First-principles data

We ran DFT-PBEsol on Cu2InGaSe4 (space group I-4) and found that its static dielectric constant ε0 is 11.8.
When ordered Ba₂PCl₀.₅Br₀.₅ (space group P2/m) is calculated with r²SCAN+D4, the static dielectric constant ε0 is 13.8.
When Al1 Be1 Ga1 Se4 (space group I4̄) is calculated with DFT-r2SCAN, the static dielectric constant ε0 is 8.8.
We ran DFT (LDA) on ordered KLiSe₀.₅Te₀.₅ (space group P4mm) and found that its static dielectric constant ε0 is 8.3.
When Cd1 O4 Y2 (space group Cmcm) is calculated with DFT-r2SCAN, the static dielectric constant ε0 is 29.1.
We ran GAM on ZrGeO₄ (zirconium germanate) (space group Cmmm) (under biaxial strain of -3% in the (001) plane) and found that its static dielectric constant ε0 is 32.6.
We ran DFT-PBEsol on wolframite-type ScTaO4 (space group P2/c) and found that its static dielectric constant ε0 is 23.7.
When KRbLi2Te2 (space group P4mm) is calculated with DFT-PBEsol, the static dielectric constant ε0 is 8.6.